Computed values

TiNiAs (No. 216), (110) facet, ISPIN = 1
functional: r2SCAN+rVV10
WF: 4.46 eV

GaAs containing 1×10¹³ Si atoms/cm³ and strained by −0.31%
functional: effective-mass theory with HSE06 parameters and dopant level
remark: the next with an even envelope
energy separation to the next level: 12.4 meV

Mg2InNbO6 (No. 146)
functional: a learned potential, harmonic, on a structure that the potential relaxed and DFT didn't
lowest zone-center optical phonon frequency (MLIP, imaginary shown as negative): 170 cm^-1
highest zone-centre mode wavenumber from an ML force field neglecting LO/TO splitting: 775 cm^-1
lowest cell-doubling zone-boundary phonon frequency (MLIP, imaginary modes shown as negative): 108 cm^-1
imaginary soft-mode frequency from an ML potential (most negative value, 0 if none): 0 cm^-1
phonon ω_max (MLIP): 847 cm^-1
average vibrational frequency calculated with a machine-learned force field: 381 cm^-1

CsTlF2 (No. 11), (111) facet
functional: r2SCAN+rVV10
surface energy per unit area: 0.19 J m-2